Simulation summary

| Compound | Symmetry | System | Theory | Relaxed interlayer spacing (layers 1 and 2 from the top) [Å] | Relaxed interlayer spacing (layers 2 and 3 from the top) [Å] | Relaxed interlayer spacing (layers 3 and 4 from the top) [Å] |
|---|---|---|---|---|---|---|
| tetragonal Os$_2$Al$_3$ | I4/mmm, #139 | freestanding 1.42 nm thick membrane with (001) surface orientation, made, 10 atomic layers, both faces Al-terminated and cut 1.26 Å above the next Os layer | r²SCAN | 1.163 | 1.557 | 1.488 |